Computed values

r²SCAN predicts that Gd₁₂Mg₃Al₁₀Si₆O₄₈ (R-3, no. 148) has a formation enthalpy of -3.44 eV per atom.

r²SCAN gives ZnSi₂CN₂ (P6₃mc, no. 186) an ε_elec from r2SCAN of 5.34.

r²SCAN predicts that Cs₃Na₉(BO₃)₄ (P1, no. 1) has a calculated smallest valence-to-conduction band separation at the same k-point of 3.32 eV.

r²SCAN gives TiSi₅O₁₂ (C2, no. 5) a bulk modulus K of 34 GPa.

r²SCAN predicts that Pd₆Se (P4/mmm, no. 123) has a ρ_calc of 10.70 g/cm^3, an energy above the convex hull of competing phases of 25 meV/atom, an atomization energy per atom of 3.97 eV per atom and a total density of states (TDOS) at EF of 0.59 per eV per atom.

the study of a defect (r²SCAN, against HSE06's band edges) gives an interstitial F atom (Fᵢ) in Ba₂AlNbO₆ (R-3m, no. 166) a defect formation energy E_f (EF at midgap, most favorable chemical potentials) of 3.45 eV and a fluorine interstitial defect formation energy relative to the pure element, with the Fermi level at midgap of -0.47 eV.

r²SCAN gives AcPd₃ (Pm-3m, no. 221) an atomic volume of 19.7 Å³/atom.

r²SCAN+rVV10 predicts that Cs₂AgH₂I₂F₃(021) surface (C2, no. 5) has a surface energy of 0.24 J m⁻².

r²SCAN+rVV10 predicts that K₂LiTe (R3m, no. 160) has a ρ_calc of 2.05 g/cm^3, an energy above the convex hull of competing phases of 81 meV/atom, an atomization energy per atom of 2.36 eV per atom and a total density of states (TDOS) at EF of 0.26 per eV per atom.

r²SCAN predicts that Ba₂Ag₂Te₃ (C2/m, no. 12) has an atomic volume of 34.9 Å³/atom.

r²SCAN predicts that trigonal V₆C₅ has a magnetic moment per atom of 0.00 Bohr magnetons per atom.

r²SCAN+rVV10 gives La₃BiN (P6₃/mmc, no. 194) a G-modulus of 28 GPa and a Young's modulus E of 74 GPa.